Formula & Symmetry & Theory & Enthalpy of formation [eV per atom] \\
\hline
La4Ag2O & I4/mmm & r²SCAN & -1.0 \\
BaLa2Se4 & I-42d & HSE06 & -2.3 \\
trigonal yttrium oxysulphide & - & r²SCAN & -3.5 \\
SrCaSn & Pnma & r²SCAN & -0.8 \\